Simulation summary

Formula  Symmetry  System  Theory  Remark  Conduction band minimum below the vacuum level [eV]
MnSeO3  P21/c  (001) surface, ending in O over Se, from the bulk band edges  HSE06 hybrid DFT  -  1.80
ordered Ga0.5Al0.5As0.5P0.5  R3m, No. 160  (11-20) surface, terminated by GaAlAsP over GaAlAsP, from the bulk band edges  r2SCAN meta-GGA  -  3.82
Li2EuGeS4  I-42m, No. 121  (101) surface, terminated by half a plane of Eu over S, from the bulk band edges  HSE06 hybrid DFT  -  2.14
HfSi2O6  C2/c, No. 15  (110) surface, terminated by O over HfO, from the bulk band edges  HSE06 hybrid DFT  -  0.81
Sr2SnO4  Cmce, No. 64  (110) surface, terminated by O over O and Sr, from the bulk band edges  r2SCAN meta-GGA  -  2.26
CuC4N2H4Cl2  C2/m  (20-1) surface, ending in 2 H over 2 C, from the bulk band edges  r2SCAN+rVV10  -  4.74
Ba2CuWO6  I4/mmm  (001) surface, ending in half a plane of Ba over O, from the bulk band edges  HSE06 hybrid DFT  -  0.51
ordered Mg0.125Zn0.875O  P3m1, No. 156  (21-30) surface, terminated by ZnO (out of MgZnO2) over half a plane of Zn2O2, half a plane of Zn2O2, half a plane of Zn2O2 and MgZnO2, from the bulk band edges  r2SCAN meta-GGA  -  4.68
Mn3(AsO4)2  P21/c, No. 14  (011) surface, terminated by half a plane of O over Mn, half a plane of O and As, from the bulk band edges  HSE06 hybrid DFT  -  3.90
Y2CS  R-3m, No. 166  (01-12) surface, terminated by Y over CS, from the bulk band edges  HSE06 hybrid DFT  The ionisation energy lies outside the usual range, so it may be wrong  1.41
rhodochrosite (MnCO3)  R-3c, No. 167  (10-14) surface, terminated by O over MnCO, from the bulk band edges  r2SCAN+U  -  2.03
Ba2Ge  Pnma, No. 62  (100) surface, terminated by Ba over Ba and 2 Ge, from the bulk band edges  r2SCAN meta-GGA  The ionisation energy lies outside the usual range, so it may be wrong  1.60
beta-GeSe2  P21/c, No. 14  (012) surface, terminated by Se (out of GeSe) over Ge, 2 Se (out of GeSe3), 2 Se, Se, 2 Ge, GeSe (out of GeSe3), Se, GeSe2, Ge (out of GeSe) and Se, from the bulk band edges  r2SCAN+rVV10  -  4.08
TbFe3(BO3)4  R32  (11-23) surface, ending in half a plane of O over half a plane of Fe, B, 2 O, 2 O (out of 3 O), half a plane of B, Fe, 2 O, 2 O, B (out of BO) and 2 Fe, from the bulk band edges  HSE06 hybrid DFT  4f levels left out  4.22
Cu2CdSiS4  I-42m  (105) surface, ending in S over Cu, Si, S and S, from the bulk band edges  HSE06 hybrid DFT  -  3.60
Tl2Pb(SeO4)2  R-3m, No. 166  (11-20) surface, terminated by 2 O over Tl2PbSe2O4, from the bulk band edges  HSE06 hybrid DFT  -  2.83
C16H26Cu2N4O12  P-1, No. 2  (001) surface, terminated by H over H, H, C, O, HO (out of H2O) and C2H, from the bulk band edges  r2SCAN+rVV10  -  4.20
Ba2TbNbO6  I4/m, No. 87  (110) surface, terminated by O over TbNbO2, from the bulk band edges  HSE06 hybrid DFT  4f levels left out  1.72
Ba2MgBiSb  Cmc21, No. 36  (010) surface, terminated by Ba over Bi, from the bulk band edges  HSE06 hybrid DFT  -  2.06
Sr5As3H  P63/mcm, No. 193  (0001) surface, terminated by half a plane of Sr2H over Sr3As3, from the bulk band edges  HSE06 hybrid DFT  -  1.11
cubic double perovskite Sr2AlTaO6  -  (111) surface, terminated by half a plane of Al over SrO3, from the bulk band edges  HSE06 hybrid DFT  -  0.13
clinopyroxene CaMgGe2O6  -  (001) surface, terminated by 2 O over O, from the bulk band edges  HSE06 hybrid DFT  -  2.72
Ag2GaBSe4  I-4, No. 82  (110) surface, terminated by Se over AgGa, from the bulk band edges  r2SCAN meta-GGA  -  4.22
Ba3Sc2WO9  P-3m1, No. 164  (10-11) surface, terminated by ScO2 over BaO, from the bulk band edges  r2SCAN meta-GGA  -  1.46
triclinic Ca5(AsO4)3F apatite  -  (100) surface, terminated by half a plane of Ca over O, from the bulk band edges  HSE06 hybrid DFT  -  1.40
ordered Ge0.3125Si0.6875  Cm, No. 8  (001) surface, terminated by half a plane of Ge over Ge and Ge, from the bulk band edges  r2SCAN meta-GGA  -  3.99
tetragonal perovskite SrZrO3  -  (110) surface, terminated by O over Zr2O2, from the bulk band edges  HSE06 hybrid DFT  -  1.33
CoTi2O2(PO4)2  P21/c  (100) surface, ending in half a plane of Co over O, from the bulk band edges  r2SCAN+U  -  4.25
Y2CoCrO6  P21/c, No. 14  (11-3) surface, terminated by 3 O over O, from the bulk band edges  r2SCAN+U  -  4.08
beta-FeSe  P4/nmm, No. 129  (001) surface, terminated by Se over 2 Fe, from the bulk band edges  r2SCAN+rVV10  -  4.33
CaCrP2O7  P-1, No. 2  (101) surface, terminated by 2 O over Cr, from the bulk band edges  r2SCAN+U  -  2.78
BaHo2PdO5  P4/mbm  (101) surface, ending in Ho over O, from the bulk band edges  HSE06 hybrid DFT  4f levels left out  1.02